First-principles data

| Crystal | Space group | Case | Functional | Remark | Result |
|---|---|---|---|---|---|
| added Cu atom in a-Al3O3N | - | charge +2, mean over cells' lowest sites | r2SCAN | a learned potential made the glass; charge or spin leaves the guest in some cells | net Bader charge of Cu 0.64 e; net magnetic moment (spin) 1 μB |
| wurtzite AlN with Er on 8.33% of the cation sites | - | stress-free, one quasi-random Al44Er4N48 cell, lowest unconstrained path found for polarization reversal in 48 formula units | HSE06 on r²SCAN+rVV10 geometries | 4f levels left out | computed Eg (at the transition state) 4.60 eV |
| SiO2-on-Si3N4 structure | - | mean line of the regular Si atoms inside the amorphous SiO2 in a stack | r²SCAN ΔSCF on HSE06 geometries | one small model of the interface; includes this model's interface dipole | energy of the Si 2p core level below the valence band maximum (VBM) of amorphous Si3N4, calibrated to a single measured line 102.59 eV |
| fluorinated bixbyite In2O3(111) with 3.4 F/nm² | - | ligand transfer F* + SiCl4 → Cl* + SiFCl3, which hands Cl to a top In atom (originally bonded to 3 O and 3 F), 1.78 nm² cell | transition-state theory on HSE06-D3(BJ)//r²SCAN+rVV10 | r2SCAN+rVV10 missed its lab check on barriers | log10 of the reaction rate per free site (s⁻¹) from the gas at 1 Torr and 150 °C -1.7; log10 of the reaction rate per free site (s⁻¹) from the gas at 1 Torr and 250 °C -1.2; log10 of the reaction rate per free site (s⁻¹) from the gas at 1 Torr and 350 °C -0.9; common logarithm of the elementary-step rate constant in s⁻¹ at 150 °C, referenced to the adsorbed state 2.9; common logarithm of the elementary-step rate constant in s⁻¹ at 250 °C, referenced to the adsorbed state 4.5; common logarithm of the elementary-step rate constant in s⁻¹ at 350 °C, referenced to the adsorbed state 5.7 |
| non-crystalline In–Ga–Zn oxide with [In]:[Ga]:[Zn] = 1:3:2 | - | Ga atom (bonded to 4 O at 1.82 to 1.85 Å), defect-free, quenched sample 3 | r2SCAN | such values missed their lab check; a learned potential made the glass | C_Q (e²qQ/h) of ⁷¹Ga 10.9 MHz; electric field gradient asymmetry parameter 0.61 |
| orthorhombic Ni5Al3 | Cmmm | jump of one host Ni atom into a neighboring Ni vacancy, 2.6 Å jump with fractional vector 0.28, 0, 0.5, from the 2a Ni site to the 4h Ni site, with the a axis shorter than b | RPBE + a wind-force scattering model | the same calculation in r2SCAN missed its lab check; its sign is often wrong in transition metals | electron-wind coefficient K = Z*_wind ρ for current along the jump (negative for a push along the electron flow) -70 uOhm cm |
| bare monoclinic HfO2(001) | - | Ti atom (in Cl3Ti; bonded to 3 Cl, and to 2 O of the surface) of reacted TiCl4 (split into Cl3Ti (on Hf and O) and Cl (on Hf)), coverage 0.95 per nm² | r²SCAN on r²SCAN+rVV10 geometries | the surface is metastable, as it has a lower form; other products may be lower | Bader atomic charge q(Ti) in the electronic ground state 2.09 e |
| aqueous cleavage of the Si-H bond of Si(OH)-H on an edge of a ten-atom cage cut from silicon and capped with H, as on a (100) face (a cluster model of silicon) by F⁻ | - | 3 further explicit waters, etchant at 1 mol/L, associative path | LC-ωPBE-D3(BJ)/SMD//B3LYP-D4 | this method missed its lab check; no saddle was found, so a constrained structure stands in for it | first transition-state free energy referenced to the reactants at infinite separation (silicon–fluorine bond formation, 25 °C) 51.4 kJ mol⁻¹ |
| 4H-carborundum | - | nearest-neighbor O(i)–N(i) pair, 4H polytype, charge +1, Cs symmetry, local vibrational mode: the 3rd highest of 5 found about its light atoms, shared by the defect's N and O | r2SCAN | - | proportion of the vibrational mode's kinetic energy localised on the oxygen of the defect 0.34; proportion of the vibrational mode's kinetic energy localised on the nitrogen of the defect 0.22; kinetic energy distribution (KED) fraction for one carbon atom 1.44 Å from the defect's nitrogen 0.15; kinetic energy distribution (KED) fraction for one carbon atom 1.45 Å from the defect's oxygen 0.12; kinetic energy distribution (KED) fraction for one silicon atom 1.63 Å from the defect's nitrogen 0.05; kinetic energy distribution (KED) fraction for one silicon atom 1.68 Å from the defect's oxygen 0.02 |
| scission of surface-bound SiF3CH3 into surface-bound CH3 and SiF3 on Ru(0001) | - | - | RPBE//rev-vdW-DF2 | - | apparent activation energy relative to the gas-phase reactant 1.57 eV |
| single gas-phase pair of neutral Sr and In atoms | - | lowest electronic state found, spin-unrestricted | scalar-relativistic r²SCAN | - | number of excess majority-spin electrons at a distance of 0.7 Å 3; number of excess majority-spin electrons at a distance of 0.8 Å 1; number of excess majority-spin electrons at a distance of 0.9 Å 1; number of excess majority-spin electrons at a distance of 1 Å 1; number of excess majority-spin electrons at a distance of 1.1 Å 1; number of excess majority-spin electrons at a distance of 1.2 Å 1 |
| single gas-phase pair of neutral B and Pd atoms | - | lowest electronic state found, head-on collision, by centre-of-mass energy | scalar-relativistic ωB97M-V | not checked against measurements | distance of closest approach at 1 eV 1.341 angstrom; distance of closest approach at 3 eV 1.282 angstrom; distance of closest approach at 10 eV 1.156 angstrom; distance of closest approach at 30 eV 0.991 angstrom; distance of closest approach at 100 eV 0.787 angstrom; distance of closest approach at 300 eV 0.589 angstrom |
| HfO2/SiO2 on strained Si0.75Ge0.25(001) with the in-plane lattice constant of Si | - | O atom (bonded to 2 Si at 1.64 to 1.65 Å with an angle of 167°; 2.5 Å into the amorphous SiO2 from the Si0.75Ge0.25/SiO2 interface at the channel's lower face) in a stack | HSE06 | one small model of the interface; the alloy is an ordered stand-in | O IAO charge (ground state) -0.91 e |
| a free-standing (100) film of 6 cation layers cut from θ (C2/m) Al2O3 | - | indexed on a 11.8 × 2.9 × 5.6 Å cell, 2×1 cell, with 1 × (O replaced by 2 F) on each face per 33 Å² cell | LDA on r²SCAN+rVV10 geometries | not checked against measurements | surface energy γ (mean of both faces, relative to the crystal and free HF and H2O at 0 K) 0.53 J/m^2; energy relative to the bulk α (corundum, R-3c) phase and free HF and H2O at 0 K 218.1 meV per cation; energy of the crystal that it was cut from relative to the bulk α (corundum, R-3c) phase 127.8 meV per cation; reaction energy ΔEr of the pristine film with HF, releasing H2O, per O replaced by 2 F (negative if favourable) -0.774 eV; vacuum-level difference ΔE_vac between the two sides (absolute value) 0.00 eV |
| reaction MoO2Cl2* + SiCl3* → MoO2Cl* + SiCl4* on Si-terminated hexagonal MoSi2(10-11) | - | - | rev-vdW-DF2 | this method missed its lab check; the surface itself rearranges; close to its periodic image, so may depend on the cell's size; only an estimate, as no saddle converged; further bonds break past the saddle | ΔE‡ from the separately adsorbed reactants 0.83 eV |
| ethylenediamine-assisted hydrolysis of the Si–Ge bond in Si(GeH3)(OH)2-GeH3 (SiGe cluster model) in aqueous solution | - | 3 further explicit waters, etchant at 1 mol/L, associative path | r²SCAN-D4/SMD//B3LYP-D4 | this method missed its lab check; in ωB97M-V/SMD it lies below a neighboring minimum, so is no barrier from that side | Gibbs free energy ΔG at 25 °C of the second transition state, in which the Si–Ge bond breaks and H is transferred, referenced to infinitely separated reactants 21.4 kJ mol⁻¹ |
| monoclinic InGaZnO4 (indium gallium zinc oxide) | P2/m | V(Zn) defect, with its cations ordered, in its lowest form at each charge | DD-r²SCAN | not checked against measurements | relaxation volume in charge state -2 with the Fermi level at the valence band maximum -1.4 Å3; relaxation volume at charge -2, Fermi level at the bottom of the conduction band -8.7 Å3; dE_f/dε_∥ ((001) biaxial strain, tension positive, charge state -2, EF = E_VBM) -149 meV/%; strain derivative of the defect formation energy under uniaxial tension along [100], charge state -2, Fermi level at the VBM -36 meV/% |
| As in place of one Ni atom 0.7 Å below the Si-terminated NiSi2(111) surface | - | As relaxes off the site | rev-vdW-DF2 | - | signed vertical distance of As above the clean slab's top atoms 1.44 angstrom; off-center displacement of As 2.16 angstrom; nearest-neighbor As–Si distance 2.50 angstrom; net Bader charge of As -0.38 e; maximum host-atom displacement 0.18 angstrom |
| SrF(H2O)7⁺ (aq) | - | distorted square antiprismatic, singlet | B3LYP-D4/C-PCM with no outer waters | - | Sr–F bond distance 2.393 angstrom; shortest strontium–water bond length 2.615 angstrom; largest Sr–Ow bond distance 2.848 angstrom |
| trivalent Si center back-bonded to two Si atoms and one O atom near the Si(001)/SiO2 interface | - | 1.2 Å into the Si from interface 1, total charge 0, reaction: Si-H + H2O → Si-OH + H2 | RPBE + transition-state theory with a kT/h prefactor | one path at one site in one model; the products have a lower arrangement; not checked against measurements | log10(k_reverse [s⁻¹]) at 125 °C, incl. ZPE 0.9; log10(k_reverse [s⁻¹]) at 400 °C, incl. ZPE 6.0 |
| aqueous reaction Si(NH2)2(OH)-NHSiH3 + OH⁻ (Si–N scission, SiN_x cluster model) | - | no further explicit waters, etchant at 1 mol/L, associative path | ωB97M-V/SMD//B3LYP-D4 | this method missed its lab check; with so few waters the separated reactants lie too high, so the etchant seems too reactive | reactant complex (RC) electronic energy relative to infinitely separated reactants -62.6 kJ mol⁻¹; E_elec rel. to isolated reactants (TS1, Si-O formation/H transfer) -6.7 kJ mol⁻¹; electronic energy of INT (adduct) relative to infinitely separated reactants -58.8 kJ mol⁻¹; electronic energy of TS2 (Si-N bond cleavage and H transfer) relative to the separated reactants 3.9 kJ mol⁻¹; electronic energy change from the isolated reactants to the product complex -82.7 kJ mol⁻¹ |
| an interstitial O2 molecule in amorphous In-Zn oxide (In:Zn = 5:1) | - | at a site beside a void where it rests at charge 0 as a triplet O2 molecule, with O bonded to no metal, and O bonded to no metal, Fermi level at the conduction band minimum, against O2 gas | r2SCAN | a learned potential made the glass; not checked against measurements, and a related check on crystals missed; without dispersion; one site in one model; in a larger cell the conduction band may take its electrons | defect formation energy, q = -2 1.22 eV |
| dried amorphous SiO2, with strained, exposed Si and 1.4 free OH per nm² | - | O atom (in C5HF6O2; bonded to C, and to Si of the surface) of reacted hexafluoroacetylacetone (enol) (split into C5HF6O2 (on Si) and H (on O)), coverage 0.69 per nm² | r²SCAN ΔSCF on r²SCAN+rVV10 geometries | its lab check passed, but had no case like this; one small patch, and a learned potential made the glass; the surface is metastable, as it has a lower form; other products may be lower | O 1s binding energy (referenced to the vacuum level of the adsorbate-free surface, calibrated to one measured line) 539.43 eV; O 1s binding energy shift relative to the substrate peak 1.26 eV; initial-state contribution to the substrate-referenced oxygen 1s binding-energy shift 1.37 eV; core-hole screening contribution to the O 1s BE shift relative to the substrate signal -0.11 eV |
| interstitial H in a non-crystalline In-Ga-Zn mixed oxide (In:Ga:Zn = 2:1:2 by moles of metal) | - | 161-atom sample no. 7 | HISS + transition-state theory with r²SCAN prefactors | a learned potential made the glass; the activation energy is too high, to judge by measurements | log10 of the defect diffusion coefficient in cm²/s for charge state +1 at 100 °C -21.6; log10 of the defect diffusion coefficient in cm²/s for charge state +1 at 200 °C -17.2; log10 of the defect diffusion coefficient in cm²/s for charge state +1 at 300 °C -14.3; log10 of the defect diffusion coefficient in cm²/s for charge state +1 at 400 °C -12.3 |